Simulation summary

formula & system & method & remark & result \\
\hline
H-terminated Si(001)-(2×1) with nonrebonded SB steps & reaction SiCl2(g) + H* → SiHCl2* (insertion in a surface bond) at a surface Si atom at a step's edge, 4.73 nm² cell & transition-state theory on rev-vdW-DF2//r²SCAN+rVV10 & not checked against measurements & log10 of the rate of crossing the barrier in s⁻¹ (from the gas at 1 Torr, per free site, 400 °C) -1.0; log10 of the rate of crossing the barrier in s⁻¹ (from the gas at 1 Torr, per free site, 600 °C) -0.5; log10 of the rate of crossing the barrier in s⁻¹ (from the gas at 1 Torr, per free site, 800 °C) -0.1; log10 of the rate of crossing the barrier in s⁻¹ (from the gas at 1 Torr, per free site, 1000 °C) 0.2; log10 of the rate constant of crossing the barrier in s⁻¹ (from the adsorbed state, 400 °C) 6.9; log10 of the rate constant of crossing the barrier in s⁻¹ (from the adsorbed state, 600 °C) 8.1 \\
SiO2 (amorphous, F coverage 4.1 nm⁻²) & etch step (*O)SiF3 + CH3F(g) → *OCH3 + SiF4(g) (CH3F breaking the last Si-O back bond; once the site has reacted with 1 HF), at the Si that starts bonded to F at 1.56, F at 1.57, F at 1.57 and O at 1.61 Å, whose 1.61 Å bond breaks, 1.45 nm² cell & transition-state theory on HSE06-D3(BJ)//r²SCAN+rVV10 with a CCSD(T) cluster correction & r2SCAN+rVV10 missed its lab check on barriers; one patch of a glass that a learned potential made; one site of one small amorphous model; the surface is metastable, as it has a lower form & log10 of the rate of crossing the barrier in s⁻¹ (from the gas at 1 Torr, per free site, 25 °C) -39.2; log10 of the rate of crossing the barrier in s⁻¹ (from the gas at 1 Torr, per free site, 250 °C) -21.7; log10 of the rate of crossing the barrier in s⁻¹ (from the gas at 1 Torr, per free site, 600 °C) -12.2; log10 of the rate constant of crossing the barrier in s⁻¹ (from the adsorbed state, 25 °C) -31.2 \\
otherwise H-covered 4H-SiC(0001) with bilayer steps & reaction SiHCl3(g) → SiCl3* + H* (dissociative adsorption; SiCl3 goes to the C atom and H to the Si atom) at an atom of a step's edge and the lower terrace's nearest (bare C and bare Si), 2.62 nm² cell & transition-state theory on RPBE//r²SCAN+rVV10 & r2SCAN+rVV10 missed its lab check on barriers & log10 of the rate of crossing the barrier in s⁻¹ (from the gas at 1 Torr, per free site, 1100 °C) -1.7; log10 of the rate of crossing the barrier in s⁻¹ (from the gas at 1 Torr, per free site, 1350 °C) -1.1; log10 of the rate of crossing the barrier in s⁻¹ (from the gas at 1 Torr, per free site, 1600 °C) -0.7 \\
chlorine-covered silicon (001) 2×1 surface & reaction GeH4(g) + Cl* → H* + GeH3Cl(g) (exchange with a surface group; the two bonds swap partners) at a surface Ge atom next to Ge, 2.36 nm² cell & transition-state theory on HSE06-D3(BJ)//r²SCAN+rVV10 & not checked against measurements & log10 of the rate of crossing the barrier in s⁻¹ (from the gas at 1 Torr, per free site, 400 °C) -6.7; log10 of the rate of crossing the barrier in s⁻¹ (from the gas at 1 Torr, per free site, 600 °C) -4.4; log10 of the rate of crossing the barrier in s⁻¹ (from the gas at 1 Torr, per free site, 800 °C) -3.0; log10 of the rate of crossing the barrier in s⁻¹ (from the gas at 1 Torr, per free site, 1000 °C) -2.0 \\